α-cristobalite SiO2(101) with 4.9 single silanols per nm², Ru atom (in HORu; bonded to O, and to O of the surface) of the adsorbed product of the step O-Ru(C5H5)* + H2O + H2O → O-Ru(OH)* + CpH + H2O (earlier: RuCp2 binds at O-H and loses Cp as CpH), coverage 0.61 per nm² / PBEsol ΔSCF on r2SCAN+rVV10 geometries (remark: not checked against measurements; the product may have lower forms; less sure, as electrons probably drifted into a level that the hole pulls down; about the mean of a spin-split line; functionals disagree widely; less sure for a transition metal in a compound) / core-level Ru 3d5/2 binding-energy shift (relative to Ru bonded to 10 C in gaseous RuCp2) 2.05 eV
Ge–Ge bond scission by NH2O⁻ in water for the germanium model cluster Ge(GeH3)2(OH)–GeH3, 3 further explicit waters, etchant at 1 mol/L, associative path / PBE0-D3(BJ)/SMD//B3LYP-D4 (remark: this method missed its lab check) / Gibbs free energy of association of the separated reactants into the reactant complex at 25 °C -1.2 kJ/mol / relative Gibbs energy of TS1 (Ge-O bond forming and H transfer, 25 °C, separated reactants taken as zero) 26.0 kJ/mol / relative free energy ΔG of the adduct IM1 at 25 °C (separated reactants taken as zero) 19.3 kJ/mol / ΔG(separated reactants → Int2) at 25 °C, with the bond cleaved and a new substituent on the central atom 57.0 kJ/mol / ΔG(separated reactants → H-transfer TS3) at 25 °C 80.9 kJ/mol / Gibbs free energy change from the separated reactants to the product complex at 25 °C 22.5 kJ/mol
MoSi2 (I4/mmm, no. 139), vacancy-mediated niobium diffusion, on Mo's site, paired with a vacancy of Mo / RPBE on r2SCAN geometries (remark: not checked against measurements; a structure wasn't relaxed in its final electronic state; an upper bound; activation energies built on it missed their lab check) / migration energy in the (001) plane 5.86 eV / upper bound on the 3D migration barrier 8.55 eV / highest saddle-point energy for solute jumps, relative to the most stable solute–vacancy pair 5.24 eV
monoclinic ZrO2 (P21/c), Ca on Zr's site next to Ta on Zr's site, charge -2, spin 1/2, about C1 symmetry, nucleus: Zr with 7 O at 1.98 to 2.34 Å, 3.9 Å from the atom with the most spin / r2SCAN on HSE06 geometries (remark: hardly checked against measurements for such a metal; the isotropic part is numerically unsure by about 3 MHz; the isotropic part lacks core polarization; in a test radical the isotropic part was over 25% off the all-electron value) / ⁹¹Zr Fermi contact term A_iso 7.46 MHz